Computed values

With DFT (PBEsol), we obtain for CrYb₂O₆ (C2/c, #15) a Hubbard-I promotion energy of an f electron into empty conduction states of 7.1 eV. Calculations on NdGaO3 (Pnma) with DFT (PBEsol) yield a Hubbard-I promotion energy of an f electron into empty conduction states of 7.1 eV. With DFT (PBEsol), we obtain for CsDySe2 (R-3m) a Hubbard-I promotion energy of an f electron into empty conduction states of 5.3 eV. Calculations on Ru₄Sm₃Ge₁₃ (Pm-3n, #223) with DFT (PBEsol) yield a Hubbard-I promotion energy of an f electron into empty conduction states of 5.4 eV.